w-BN (P6$_3$mc), substitutional germanium impurity at the boron site, substituted fraction x = 1/18
functional: PBEsol
substitution energy: 8.80 eV

ferroelectric LiNbO3 (R3c), (11-20) surface, 5.1 Å film
functional: HSE06@PBE
ionization potential: 7.52 eV

lonsdaleite (C), (10-10) surface, H-passivated thin film, t = 10.8 Å
functional: PBEsol
distance between the film's outermost nuclei other than H: 9.338 Å
shortest distance between two atoms other than H: 1.525 Å

orthorhombic N$_2$TaW (Imm2), neutral tungsten vacancy, 32-atom supercell, elemental reference states
functional: PBE
formation energy: -2.12 eV

GaP, thin film exposing the (110) face, approximately 10 Å thick, with Sb on the outermost P sites
functional: PBE
work function: 4.02 eV

cubic C$_2$GeN$_4$ (Pn-3m)
functional: PBE
static dielectric constant: 4.9

AuCu3OS (R3m), (11-20) surface, 13.1 Å film
functional: PBE
surface energy: 0.39 J/m²

cubic Ag$_3$K (Pm-3m)
functional: RPBE
formation energy: 0.25 eV per atom

BaS$_2$Sn, thin film exposing the (010) face, approximately 12 Å thick, with Ca on the outermost Ba sites
functional: PBEsol
electron affinity: 2.66 eV

trigonal CuNiS$_2$ (P3m1)
functional: PBE
calculated band gap: 0.00 eV

ordered Sb$_2$S$_{1.5}$Te$_{1.5}$, neutral sulfur vacancy (3-fold site) in a sheet, calculated in a cell of 20 atoms
functional: PBE
electron affinity: 4.49 eV

orthorhombic Mo$_5$Nb(010) (Cmmm), d$_{slab}$ = 20.0 Å
functional: PBE
remark: doubtful: it includes the strain energy of another functional's geometry
surface energy: 2.93 J/m²